Cu2 Ni1 O3 in Pmmn, (010) face, slab thickness = 14.0 Å by PBEsol (remark: not the ground state) → surface energy 1.03 J m-2
SrWO4 in C2/c by r2SCAN → a 7.682 Å, b lattice parameter 11.93 Å, unit-cell parameter c 5.432 Å
Ga2 N1 Ta3 in P4132, (001) face, slab thickness = 7.0 Å by PBEsol → D(E) averaged from about 0.2 eV below to about 0.2 eV above E_F 0.631 states/eV per atom
Si6 Ta1 V2 in C222 by PET-OMAD-S (machine-learned potential) (remark: without LO-TO splitting) → highest optical phonon frequency at Γ 431 1/cm
P1 Te1 Y2 in R3m, Zr_Y (3-fold site), site fraction 1/14 by LDA (remark: doubtful: it includes the strain energy of another functional's geometry) → substitution energy 0.81 eV
N1 Ta1 Ti1 in P3m1, Zr_Ti, 25% Zr doping by PBEsol+DMFT → largest persistent d-electron local moment in the paramagnet 0.077 Bohr magnetons, largest unscreened (instantaneous) d-shell local moment 1.484 Bohr magnetons
Hf1 Mo2 in Fd-3m, neutral H_i, supercell of 24 atoms by HSE06 → D(E) averaged from about 0.4 eV below to about 0.4 eV above E_F 0.386 states/eV per atom
zinc metatitanate in Cmc21, (010) face, slab thickness = 13.7 Å by PBEsol → E_vac − E_VBM 6.35 eV